Ir$_{3}$GaAs$_{2}$ in Pnma / r2SCAN / D$_{calc}$: 14.01 g/cm³ / decomposition energy (negative if stable): 90 meV per atom / cohesive energy of the solid: 5.33 eV/atom / density of states at the Fermi level: 0.30 per eV per atom
Sr$_{11}$P$_{6}$O$_{2}$ in Ibam / r2SCAN / D$_{calc}$: 3.69 g/cm³ / decomposition energy (negative if stable): 48 meV per atom / cohesive energy of the solid: 4.00 eV/atom
CuInTeS in Cc / r²SCAN+rVV10 / D$_{calc}$: 5.60 g/cm³ / decomposition energy (negative if stable): 24 meV per atom / cohesive energy of the solid: 3.53 eV/atom
B2 HfCo / OFR2 / D$_{calc}$: 12.48 g/cm³ / density of states at the Fermi level: 0.44 per eV per atom